ordered Sc0.5Al0.5N (P4/mmm) by PET-MAD-S 1.6 (machine-learned potential) (remark: without LO-TO splitting) => highest zone-center phonon 651 cm-1
Si2GeN4 (P1), +1% strain along [010], no Poisson relaxation by DFT-r2SCAN => calculated band gap 4.23 eV
B2 CaCd (Pm-3m) by DFT-PBE => density of states within about 0.2 eV of the Fermi level 0.712 states/eV per atom, mean Fermi velocity 6.528 10⁵ m/s, Drude plasma energy (mean over directions) 6.072 eV, resistivity times mean free path, ρλ (mean over directions) 10.91 10⁻¹⁶ Ω m²
germanium carbide (Pm) by DFT-r2SCAN => formation energy 0.77 eV/atom
InScS3 (P6_3/mmc) by SevenNet-0 (machine-learned potential) => volume 23.7 Å³/atom
HfSe2, sheet by DFT-PBE => hole mass (harmonic mean over directions) 0.181 m_e
ordered Ga0.2Al0.8P (Imm2) by DFT-PBEsol => formation energy -0.54 eV/atom
RuCoNi2Ge4 (Pm) by optB86b-vdW => density of states within about 0.4 eV of the Fermi level 0.424 states/eV per atom